Relaxed structures from a DFT study of Ge on Al's site at the perfect basal screw dislocation in AlN (P63mc)

They can include metastable forms and reference structures, such as a clean host or a free molecule. Learned potentials proposed many of the starting structures, and made any amorphous part.

The defect in the dipole's cell (Al287GeN288, charge +1), relaxed in r2SCAN:
576
Lattice="16.2484 -14.9327 1.5532 16.1962 14.9327 -1.5536 0 0 12.4276" pbc="T T T"
N 22.728 7.171 -0.655
Al 10.135 7.761 -0.598
Al 20.934 7.772 -0.478
N 20.939 9.667 -0.458
Al 11.938 10.239 -0.451
N 20.933 4.7 -0.37
Al 11.945 5.282 -0.385
N 11.931 7.179 -0.438
N 17.331 7.179 -0.367
Al 15.536 7.767 -0.36
N 15.538 9.661 -0.362
Al 17.332 10.255 -0.357
N 15.542 4.687 -0.279
Al 17.331 5.286 -0.29
N 17.327 12.15 -0.289
Al 15.536 12.737 -0.265
N 11.928 2.192 -0.161
Al 20.901 2.809 -0.211
N 17.317 2.193 -0.115
Al 15.526 2.79 -0.128
N 15.556 -0.299 0.122
Al 17.336 0.295 0.1
N 20.938 -0.308 0.191
Al 11.957 0.29 0.161
N 3.773 2.203 0.182
Al 29.063 2.792 0.175
N 17.348 -2.786 0.293
Al 15.553 -2.197 0.268
Al 22.687 0.33 0.282
N 25.396 2.184 0.305
N 11.961 -2.797 0.359
Al 20.946 -2.21 0.392
N 10.199 -0.306 0.353
Al 10.175 -2.191 0.504
Al 7.442 2.791 0.517
N 10.161 -5.27 0.625
Al 22.754 -4.686 0.628
N 22.739 -2.779 0.596
N 7.44 4.688 0.581
Al 25.449 5.279 0.604
N 26.387 -5.27 0.93
Al 6.535 -4.667 0.932
N 9.216 7.174 0.94
Al 23.643 7.77 0.874
N 6.523 -2.77 0.961
Al 23.665 2.794 1.047
N 23.663 4.684 0.975
Al 9.226 5.272 0.953
Al 26.402 -2.199 1.052
N 20.026 7.184 1.092
Al 12.841 7.763 1.123
N 12.844 9.656 1.109
Al 20.028 10.256 1.114
N 28.185 -2.799 1.195
Al 4.732 -2.195 1.172
N 26.425 -0.31 1.199
N 9.178 2.19 1.237
N 12.85 4.688 1.196
Al 20.022 5.294 1.184
N 14.636 7.176 1.194
Al 18.23 7.772 1.178
N 18.233 9.666 1.187
Al 14.638 10.247 1.192
Al 6.481 0.328 1.304
N 18.233 4.693 1.27
Al 14.641 5.28 1.259
N 14.636 12.143 1.272
Al 18.229 12.741 1.273
N 4.72 -0.299 1.373
N 31.781 -0.297 1.433
Al 28.189 0.286 1.393
N 14.627 2.194 1.442
N 19.995 2.194 1.378
Al 12.839 2.793 1.379
Al 18.212 2.796 1.415
Al 1.122 0.301 1.458
N 14.651 -12.739 1.666
Al 18.241 -12.135 1.696
N 12.872 -0.302 1.73
N 18.245 -0.3 1.678
Al 14.649 0.294 1.657
Al 20.02 0.305 1.696
N 28.148 2.187 1.713
N 18.255 -10.236 1.839
N 14.657 -2.789 1.838
Al 18.246 -2.201 1.84
Al 4.682 2.808 1.778
N 12.87 -10.247 1.913
Al 14.664 -9.652 1.851
Al 20.046 -9.642 1.928
N 14.654 -7.757 1.915
Al 18.25 -7.165 1.931
N 18.253 -5.269 1.922
Al 14.655 -4.684 1.918
N 20.04 -2.788 1.942
Al 12.864 -2.197 1.885
N 23.725 -0.299 1.934
Al 9.222 0.276 1.899
N 6.436 2.18 1.937
Al 26.379 2.799 1.878
N 20.046 -7.747 2.017
Al 12.861 -7.166 1.987
N 12.863 -5.275 2
Al 20.048 -4.688 1.998
N 9.237 -2.776 2.102
N 26.377 4.68 2.108
Al 6.505 5.27 2.123
N 9.24 -7.759 2.17
Al 23.67 -7.173 2.235
N 23.677 -5.266 2.203
Al 9.247 -4.674 2.194
Al 23.678 -2.201 2.158
N 7.453 -5.264 2.46
Al 25.473 -4.685 2.469
Al 7.455 -2.185 2.502
Al 22.727 5.277 2.539
N 22.728 7.172 2.453
Al 10.135 7.76 2.508
N 25.459 -2.779 2.558
N 10.158 4.686 2.554
Al 20.933 7.772 2.628
N 20.939 9.667 2.649
N 3.823 -2.782 2.725
N 7.501 -0.29 2.711
N 22.656 2.168 2.724
N 20.933 4.702 2.736
Al 11.945 5.282 2.722
N 11.932 7.178 2.669
N 17.331 7.179 2.74
Al 15.536 7.767 2.747
N 15.538 9.661 2.745
Al 11.939 10.237 2.655
Al 17.331 10.255 2.75
Al 29.094 -2.203 2.777
Al 25.454 0.269 2.758
Al 10.153 2.798 2.778
N 15.542 4.687 2.828
Al 17.331 5.286 2.816
N 17.327 12.15 2.818
Al 15.535 12.737 2.842
N 29.099 -0.306 2.929
N 11.928 2.192 2.946
Al 20.901 2.807 2.887
N 2.026 -0.294 2.987
Al 3.808 0.312 2.975
Al 30.879 0.293 3.004
N 17.318 2.195 2.992
Al 15.527 2.791 2.978
N 17.342 -12.734 3.225
Al 15.555 -12.142 3.237
N 15.556 -0.298 3.229
Al 17.336 0.298 3.205
N 20.945 -0.307 3.292
Al 11.957 0.29 3.268
Al 22.703 0.319 3.345
N 3.773 2.203 3.289
Al 29.064 2.792 3.281
N 15.561 -10.244 3.388
Al 17.353 -9.648 3.401
N 17.348 -2.786 3.4
Al 15.553 -2.197 3.375
N 25.399 2.181 3.417
N 20.956 -10.225 3.481
Al 11.97 -9.648 3.494
N 11.952 -7.755 3.547
N 17.35 -7.752 3.476
Al 15.555 -7.166 3.469
N 15.557 -5.271 3.472
Al 17.349 -4.683 3.467
N 11.961 -2.797 3.466
Al 20.951 -2.208 3.493
N 10.199 -0.306 3.46
Al 20.958 -7.169 3.587
N 20.963 -5.268 3.567
Al 11.958 -4.688 3.561
Al 10.175 -2.191 3.611
Al 7.442 2.791 3.624
Al 10.157 -7.165 3.707
N 10.161 -5.27 3.732
Al 22.756 -4.68 3.731
N 22.745 -2.775 3.701
N 7.44 4.689 3.688
Al 25.449 5.278 3.709
N 22.752 -7.76 3.763
N 26.388 -5.272 4.037
Al 6.535 -4.668 4.038
N 9.216 7.174 4.046
Al 23.643 7.769 3.98
N 6.523 -2.771 4.068
Al 23.67 2.792 4.129
N 23.662 4.681 4.081
Al 9.226 5.272 4.06
Al 26.405 -2.204 4.155
N 20.026 7.185 4.199
Al 12.841 7.762 4.229
N 12.844 9.656 4.216
Al 20.028 10.256 4.221
N 28.188 -2.801 4.302
Al 4.732 -2.196 4.279
N 26.428 -0.315 4.299
N 9.178 2.19 4.343
N 12.851 4.688 4.303
Al 20.022 5.295 4.289
N 14.636 7.176 4.301
Al 18.23 7.772 4.285
N 18.233 9.666 4.295
Al 14.638 10.247 4.299
Al 6.481 0.328 4.411
N 18.234 4.694 4.378
Al 14.641 5.28 4.366
N 14.635 12.143 4.379
Al 18.228 12.74 4.38
N 4.72 -0.299 4.48
N 31.78 -0.297 4.541
Al 28.19 0.285 4.495
N 14.628 2.194 4.549
N 19.998 2.196 4.485
Al 12.839 2.793 4.485
Al 18.213 2.797 4.52
Al 1.121 0.301 4.566
N 14.651 -12.739 4.773
Al 18.241 -12.135 4.803
N 12.873 -0.302 4.838
N 18.248 -0.299 4.785
Al 14.649 0.294 4.764
Al 20.022 0.307 4.789
N 28.149 2.186 4.819
N 18.255 -10.235 4.946
N 14.657 -2.789 4.945
Al 18.249 -2.199 4.944
Al 4.682 2.809 4.885
N 12.871 -10.247 5.02
Al 14.664 -9.652 4.957
Al 20.047 -9.641 5.034
N 14.654 -7.757 5.022
Al 18.251 -7.165 5.038
N 18.255 -5.268 5.029
Al 14.655 -4.684 5.024
N 20.044 -2.786 5.048
Al 12.864 -2.197 4.992
Al 9.222 0.277 5.006
N 6.436 2.181 5.044
Al 26.383 2.801 4.979
N 20.047 -7.746 5.124
Al 12.861 -7.166 5.093
N 12.863 -5.275 5.107
Al 20.049 -4.686 5.102
N 23.734 -0.302 5.059
N 9.237 -2.776 5.209
N 26.377 4.681 5.215
Al 6.505 5.271 5.23
N 9.24 -7.76 5.277
Al 23.67 -7.173 5.34
N 23.678 -5.265 5.308
Al 9.247 -4.674 5.301
Al 23.683 -2.203 5.263
N 7.453 -5.264 5.567
Al 25.474 -4.687 5.574
Al 7.455 -2.184 5.609
Al 22.727 5.275 5.644
N 22.729 7.169 5.561
Al 10.136 7.759 5.615
N 25.463 -2.782 5.665
N 10.158 4.686 5.661
Al 20.934 7.771 5.735
N 3.823 -2.782 5.832
N 7.501 -0.29 5.818
Al 25.463 0.271 5.846
N 22.655 2.173 5.837
N 20.933 4.703 5.844
Al 11.945 5.281 5.829
N 11.932 7.178 5.776
N 17.332 7.179 5.848
N 20.939 9.666 5.757
Al 11.94 10.237 5.762
Al 29.094 -2.204 5.883
Al 10.153 2.798 5.885
N 15.543 4.687 5.936
Al 17.331 5.286 5.923
Al 15.536 7.767 5.854
N 15.538 9.661 5.852
Al 17.331 10.255 5.857
N 17.327 12.15 5.925
Al 15.535 12.737 5.949
N 29.094 -0.306 6.037
Al 20.899 2.813 5.993
N 2.026 -0.294 6.094
Al 3.807 0.312 6.082
Al 30.876 0.293 6.111
N 11.928 2.192 6.053
N 17.32 2.195 6.1
Al 15.528 2.791 6.085
N 17.341 -12.734 6.333
Al 15.555 -12.142 6.344
N 15.558 -0.298 6.337
Al 17.338 0.298 6.311
N 20.943 -0.307 6.399
Al 11.957 0.29 6.375
Al 22.685 0.333 6.418
N 3.773 2.203 6.396
Al 29.063 2.791 6.388
N 15.561 -10.244 6.495
Al 17.353 -9.648 6.507
N 17.35 -2.784 6.507
Al 15.554 -2.196 6.482
N 25.407 2.18 6.523
N 20.956 -10.225 6.587
Al 11.97 -9.648 6.601
N 17.35 -7.752 6.583
Al 15.555 -7.166 6.576
N 15.557 -5.271 6.578
Al 17.349 -4.682 6.573
N 11.961 -2.797 6.573
Al 20.953 -2.211 6.598
N 10.199 -0.306 6.567
N 11.952 -7.755 6.654
Al 20.958 -7.169 6.693
N 20.964 -5.266 6.673
Al 11.958 -4.688 6.668
Al 10.175 -2.19 6.718
Al 7.442 2.792 6.731
Al 10.157 -7.165 6.814
N 10.161 -5.27 6.839
Al 22.758 -4.683 6.836
N 22.75 -2.773 6.811
N 7.44 4.69 6.795
Al 25.453 5.28 6.816
N 22.752 -7.759 6.869
N 26.389 -5.273 7.144
Al 6.535 -4.667 7.145
Al 23.643 7.771 7.087
N 6.523 -2.77 7.174
Al 23.701 2.793 7.213
N 23.663 4.674 7.192
Al 9.227 5.272 7.167
N 9.216 7.175 7.154
Al 26.404 -2.207 7.26
N 20.027 7.183 7.308
Al 12.841 7.763 7.337
N 12.843 9.657 7.324
Al 20.028 10.257 7.327
N 28.186 -2.8 7.409
Al 4.732 -2.195 7.385
N 26.41 -0.314 7.41
N 12.851 4.688 7.41
Al 20.024 5.295 7.397
N 14.636 7.176 7.408
Al 18.23 7.772 7.392
N 18.234 9.666 7.402
Al 14.637 10.248 7.406
Al 6.481 0.328 7.518
N 9.178 2.191 7.45
N 18.236 4.693 7.485
Al 14.641 5.28 7.473
N 14.634 12.144 7.486
Al 18.228 12.741 7.487
N 4.72 -0.299 7.586
N 31.778 -0.297 7.648
Al 28.183 0.283 7.602
N 20.002 2.197 7.596
Al 12.839 2.793 7.592
Al 18.211 2.799 7.628
Al 1.12 0.301 7.673
N 14.628 2.194 7.656
N 14.65 -12.739 7.88
Al 18.241 -12.134 7.91
N 12.873 -0.302 7.944
N 18.253 -0.3 7.896
Al 14.649 0.295 7.871
Al 20.015 0.315 7.881
N 28.146 2.184 7.928
Al 4.682 2.809 7.991
N 12.87 -10.248 8.128
N 18.255 -10.235 8.053
Al 14.664 -9.652 8.064
Al 20.046 -9.641 8.141
N 14.654 -7.757 8.129
Al 18.25 -7.165 8.144
N 18.254 -5.267 8.135
Al 14.655 -4.684 8.131
N 14.657 -2.789 8.051
Al 12.864 -2.197 8.099
Al 18.247 -2.203 8.052
Al 9.221 0.277 8.113
Al 26.382 2.803 8.093
N 20.046 -7.745 8.23
Al 12.861 -7.166 8.2
N 12.863 -5.275 8.214
Al 20.047 -4.69 8.208
N 20.044 -2.784 8.155
N 23.725 -0.307 8.207
N 6.436 2.181 8.151
N 9.237 -2.776 8.316
N 26.377 4.682 8.323
Al 6.505 5.271 8.337
N 9.239 -7.761 8.384
Al 23.671 -7.175 8.447
N 23.678 -5.265 8.415
Al 9.247 -4.674 8.408
Al 23.685 -2.237 8.379
N 7.454 -5.263 8.674
Al 25.477 -4.692 8.683
Al 7.455 -2.184 8.716
N 22.728 7.17 8.666
Al 10.135 7.76 8.724
N 25.463 -2.785 8.772
N 10.158 4.686 8.768
Al 22.73 5.279 8.754
Al 20.934 7.774 8.842
N 3.823 -2.782 8.939
N 7.501 -0.29 8.925
Al 11.945 5.282 8.936
N 11.931 7.179 8.883
N 20.94 9.668 8.863
Al 11.938 10.238 8.87
Al 29.092 -2.204 8.992
Al 25.485 0.281 8.978
N 22.64 2.14 9
Al 10.153 2.799 8.992
N 15.542 4.687 9.042
N 20.939 4.693 8.952
Al 17.331 5.286 9.031
N 17.331 7.179 8.954
Al 15.536 7.767 8.961
N 15.538 9.661 8.959
Al 17.332 10.255 8.964
N 17.327 12.15 9.032
N 29.089 -0.306 9.144
Al 20.876 2.81 9.121
Al 15.535 12.737 9.056
N 2.025 -0.294 9.2
Al 3.807 0.312 9.188
Al 30.874 0.292 9.218
N 11.928 2.192 9.16
N 17.319 2.195 9.206
Al 15.527 2.791 9.192
N 17.341 -12.734 9.439
N 15.558 -0.298 9.443
Al 17.337 0.298 9.42
Al 15.555 -12.142 9.451
N 20.955 -0.317 9.519
Al 11.957 0.291 9.482
N 3.773 2.203 9.502
Al 29.064 2.791 9.495
N 15.561 -10.245 9.602
Al 17.353 -9.648 9.614
N 17.349 -2.786 9.613
Al 15.553 -2.197 9.589
Ge 22.707 0.313 9.598
N 25.392 2.18 9.631
N 20.956 -10.224 9.694
Al 11.971 -9.648 9.708
N 17.35 -7.752 9.689
Al 15.555 -7.167 9.683
N 15.557 -5.272 9.685
Al 17.349 -4.684 9.681
N 11.961 -2.797 9.68
Al 20.95 -2.248 9.714
N 10.199 -0.306 9.674
N 11.952 -7.755 9.761
Al 20.956 -7.171 9.801
N 20.96 -5.267 9.781
Al 11.958 -4.688 9.775
Al 10.175 -2.19 9.825
Al 7.442 2.792 9.838
Al 10.157 -7.165 9.922
N 10.161 -5.27 9.945
Al 22.757 -4.696 9.946
N 22.743 -2.788 9.916
N 7.44 4.69 9.901
Al 25.448 5.278 9.924
N 22.752 -7.757 9.976
Al 23.643 7.771 10.195
N 26.387 -5.271 10.254
Al 6.536 -4.667 10.252
N 6.523 -2.77 10.281
N 23.66 4.677 10.294
Al 9.226 5.272 10.274
N 9.216 7.174 10.261
Al 26.401 -2.203 10.373
Al 23.676 2.794 10.4
N 20.027 7.184 10.412
Al 12.841 7.763 10.444
N 12.843 9.657 10.43
Al 20.028 10.257 10.434
N 28.183 -2.799 10.518
Al 4.732 -2.195 10.492
N 26.413 -0.311 10.53
N 12.85 4.688 10.517
Al 20.023 5.296 10.506
N 14.636 7.176 10.515
Al 18.23 7.773 10.499
N 18.234 9.666 10.508
Al 14.638 10.247 10.513
Al 6.481 0.328 10.624
N 9.178 2.191 10.557
N 18.236 4.692 10.591
Al 14.641 5.28 10.58
N 14.635 12.143 10.593
Al 18.229 12.741 10.594
N 4.72 -0.299 10.693
Al 28.186 0.284 10.716
N 19.993 2.188 10.706
Al 12.839 2.793 10.699
Al 18.208 2.797 10.739
N 31.779 -0.297 10.753
Al 1.121 0.301 10.779
N 14.628 2.194 10.762
N 14.65 -12.74 10.987
Al 18.241 -12.135 11.017
N 18.251 -0.303 10.996
Al 14.649 0.294 10.978
Al 20.015 0.309 11.04
N 28.147 2.185 11.033
N 12.872 -0.302 11.051
Al 4.682 2.809 11.098
N 12.87 -10.248 11.234
N 18.254 -10.235 11.16
Al 14.664 -9.652 11.171
Al 20.046 -9.642 11.248
N 14.654 -7.757 11.236
N 18.252 -5.269 11.243
Al 14.655 -4.684 11.238
N 14.657 -2.789 11.158
Al 12.864 -2.197 11.205
Al 18.245 -2.204 11.16
Al 9.222 0.277 11.22
Al 26.384 2.803 11.197
N 20.046 -7.746 11.337
Al 12.861 -7.166 11.307
Al 18.249 -7.166 11.252
N 12.863 -5.275 11.321
Al 20.046 -4.693 11.321
N 20.04 -2.79 11.264
N 23.679 -0.3 11.261
N 6.436 2.181 11.258
N 9.237 -2.776 11.423
N 26.376 4.682 11.428
Al 6.505 5.27 11.445
N 9.238 -7.761 11.49
N 23.677 -5.266 11.525
Al 9.247 -4.674 11.515
Al 23.666 -2.227 11.482
Al 23.67 -7.175 11.557
N 7.453 -5.264 11.78
Al 25.472 -4.686 11.791
Al 7.455 -2.184 11.823
N 25.451 -2.773 11.88
N 10.158 4.686 11.874
Al 22.726 5.277 11.863
N 3.823 -2.782 12.046
N 7.501 -0.29 12.032
Al 29.094 -2.203 12.099
Al 25.466 0.29 12.094
N 22.658 2.171 12.062
Al 10.153 2.798 12.099
N 2.026 -0.294 12.307
N 29.096 -0.306 12.251
Al 3.808 0.312 12.295
Al 30.878 0.293 12.325
N 17.341 -12.734 12.546
Al 15.555 -12.142 12.558
N 15.561 -10.245 12.709
Al 17.353 -9.649 12.721
N 20.956 -10.225 12.801
Al 11.97 -9.647 12.815
N 17.349 -7.753 12.797
Al 15.555 -7.167 12.79
N 15.556 -5.272 12.792
Al 17.348 -4.684 12.789
N 11.952 -7.755 12.868
Al 20.957 -7.171 12.909
N 20.961 -5.27 12.889
Al 11.958 -4.688 12.882
Al 10.157 -7.165 13.028
N 22.752 -7.76 13.084
